We ran PBE0-D3(BJ)//ωB97X-D3(BJ) on the gas-phase dissociation AlCl(OEt) → AlCl + OEt (remark: not checked against measurements; a structure keeps a stray imaginary mode) and found that its bond strength (BDE, 0 K) is 2.73 eV. We ran ωB97M-V//ωB97X-D3(BJ) on the gas-phase dissociation AlCl3(OH2) → AlCl2(OH2) + Cl (remark: not checked against measurements) and found that its bond strength (BDE, 0 K) is 5.33 eV. When the gas-phase dissociation SnMe2(OH)2 → SnMe2(OH) + OH is calculated with CCSD(T)//ωB97X-D3(BJ) (remark: not checked against measurements), the bond strength (BDE, 0 K) is 4.15 eV. We ran CCSD(T)//ωB97X-D3(BJ) on the gas-phase dissociation B(GeH3)Cl2 → BCl2 + GeH3 (remark: not checked against measurements) and found that its bond strength (BDE, 0 K) is 3.48 eV. When the gas-phase dissociation Al(tBu)2 → Al(tBu) + tBu is calculated with ωB97M-V//ωB97X-D3(BJ) (remark: not checked against measurements), the bond strength (BDE, 0 K) is 1.23 eV. We ran B2GP-PLYP-D3(BJ)//ωB97X-D3(BJ) on the gas-phase dissociation AsHEt → AsH + C2H5 (remark: not checked against measurements) and found that its bond strength (BDE, 0 K) is 2.34 eV. We ran ωB97M-V//ωB97X-D3(BJ) on the gas-phase dissociation HfCl3(dmp) → HfCl3 + dmp (dmp: 3-dimethylaminopropyl) (remark: not checked against measurements) and found that its bond strength (BDE, 0 K) is 4.22 eV. When the gas-phase dissociation Si(NMe2)3(OiPr) → Si(NMe2)2(OiPr) + NMe2 is calculated with r2SCAN-D4//ωB97X-D3(BJ) (remark: not checked against measurements), the bond strength (BDE, 0 K) is 3.88 eV. We ran ωB97M-V//ωB97X-D3(BJ) on the gas-phase dissociation GaMe2(AsH3) → GaMe2 + AsH3 (remark: not checked against measurements) and found that its bond strength (BDE, 0 K) is 0.15 eV. When the gas-phase dissociation PdCl → Pd + Cl is calculated with B2GP-PLYP-D3(BJ)//ωB97X-D3(BJ) (remark: not checked against measurements), the bond strength (BDE, 0 K) is 2.76 eV. When I atom loss from gaseous MoO₂I₂ to form MoO₂I is calculated with CCSD(T)//ωB97X-D3(BJ) (remark: not checked against measurements; some of this molecule's thresholds have a large triples correction), the bond strength (BDE, 0 K) is 2.87 eV. When Cl atom loss from gaseous GeCl₂(OH₂) to form GeCl(OH₂) is calculated with r2SCAN-D4//ωB97X-D3(BJ) (remark: not checked against measurements), the bond strength (BDE, 0 K) is 4.21 eV. We ran B2GP-PLYP-D3(BJ)//ωB97X-D3(BJ) on the gas-phase dissociation CH2tBu → Me2C=CH2 + CH3 (parent molecule: neopentyl radical) (remark: not checked against measurements) and found that its bond strength (BDE, 0 K) is 0.78 eV. We ran r2SCAN-D4//ωB97X-D3(BJ) on the gas-phase dissociation NbF2 → NbF + F (remark: not checked against measurements) and found that its bond strength (BDE, 0 K) is 6.57 eV. When the reaction Si(NCO)₄(g) → Si(NCO)₃(g) + NCO(g) is calculated with PBE0-D3(BJ)//ωB97X-D3(BJ) (remark: not checked against measurements), the bond strength (BDE, 0 K) is 5.19 eV. We ran CCSD(T)//ωB97X-D3(BJ) on the gas-phase dissociation SnH3(NH2) → SnH2(NH2) + H (remark: not checked against measurements) and found that its bond strength (BDE, 0 K) is 3.12 eV. When the gas-phase dissociation CuCl → Cu + Cl is calculated with B2GP-PLYP-D3(BJ)//ωB97X-D3(BJ) (remark: not checked against measurements), the bond strength (BDE, 0 K) is 3.65 eV. When the gas-phase dissociation SnCl3(NEtMe) → SnCl2(NEtMe) + Cl is calculated with ωB97M-V//ωB97X-D3(BJ) (remark: not checked against measurements), the bond strength (BDE, 0 K) is 3.31 eV. When F atom loss from gaseous CuF₂ to form CuF is calculated with ωB97M-V//ωB97X-D3(BJ) (remark: not checked against measurements), the bond strength (BDE, 0 K) is 3.75 eV. We ran CCSD(T)//ωB97X-D3(BJ) on Cl atom loss from gaseous CoCl₂(NH₂) to form CoCl(NH₂) (remark: not checked against measurements) and found that its bond strength (BDE, 0 K) is 2.25 eV. When the reaction NSi₂H₆(g) → SiH₃N(g) + SiH₃(g) (parent molecule: disilylaminyl radical) is calculated with PBE0-D3(BJ)//ωB97X-D3(BJ) (remark: not checked against measurements), the bond strength (BDE, 0 K) is 3.94 eV. When I atom loss from gaseous YI₂(OH) to form YI(OH) is calculated with PBE0-D3(BJ)//ωB97X-D3(BJ) (remark: not checked against measurements), the bond strength (BDE, 0 K) is 3.88 eV. When the gas-phase dissociation TiF2(NMe2)2 → TiF(NMe2)2 + F is calculated with B2GP-PLYP-D3(BJ)//ωB97X-D3(BJ) (remark: not checked against measurements), the bond strength (BDE, 0 K) is 6.22 eV. We ran r2SCAN-D4//ωB97X-D3(BJ) on the reaction MoBr(CO)₃(g) → MoBr(CO)₂(g) + CO(g) (remark: not checked against measurements; a ground state's spin is unsure) and found that its bond strength (BDE, 0 K) is 2.16 eV. When the gas-phase dissociation MnOF → MnF + O is calculated with PBE0-D3(BJ)//ωB97X-D3(BJ) (remark: not checked against measurements), the bond strength (BDE, 0 K) is 3.95 eV. When the gas-phase dissociation IO2 → IO + O is calculated with B2GP-PLYP-D3(BJ)//ωB97X-D3(BJ) (remark: not checked against measurements), the bond strength (BDE, 0 K) is 2.56 eV. When the reaction W(CO)₄(OH₂)(g) → W(CO)₃(OH₂)(g) + CO(g) is calculated with ωB97M-V//ωB97X-D3(BJ) (remark: not checked against measurements), the bond strength (BDE, 0 K) is 1.77 eV. We ran B2GP-PLYP-D3(BJ)//ωB97X-D3(BJ) on the reaction GeH₃(NCO)(g) → GeH₃(g) + NCO(g) (remark: not checked against measurements) and found that its bond strength (BDE, 0 K) is 4.31 eV. We ran ωB97M-V//ωB97X-D3(BJ) on F atom loss from gaseous RuF₅ to form RuF₄ (remark: not checked against measurements) and found that its bond strength (BDE, 0 K) is 2.48 eV. When the reaction AlH(OSiH₃)(g) → AlH(g) + SiH₃O(g) is calculated with CCSD(T)//ωB97X-D3(BJ) (remark: not checked against measurements), the bond strength (BDE, 0 K) is 4.35 eV. When Cl atom loss from gaseous AlCl(SH) to form Al(SH) is calculated with B2GP-PLYP-D3(BJ)//ωB97X-D3(BJ) (remark: not checked against measurements), the bond strength (BDE, 0 K) is 3.30 eV. When the gas-phase dissociation GaH2(OtBu) → GaH(OtBu) + H is calculated with r2SCAN-D4//ωB97X-D3(BJ) (remark: not checked against measurements), the bond strength (BDE, 0 K) is 3.20 eV.